gas-phase dissociative ionization e⁻ + W(C2Me2)(CO)4 → W(C2Me2)(CO)3 + CO⁺ + 2 e⁻, C2Me2: 2-butyne by B2GP-PLYP-D3(BJ)//ωB97X-D3(BJ) (remark: not checked against measurements) => thermodynamic threshold (T = 0 K) 16.01 eV